α-AlF$_{3}$(01-12) at the hexacoordinated surface site, ligand transfer F* + AlCl(CH3)2 → Cl* + AlF(CH3)2, which hands Cl to a top Al atom (originally bonded to 6 F; already with 2 Cl in place of as many F), 1.92 nm² supercell | r2SCAN+rVV10 (remark: the ligand ends on another atom) | product-state Cl-Al distance between the atoms intended to bond: 4.79 Å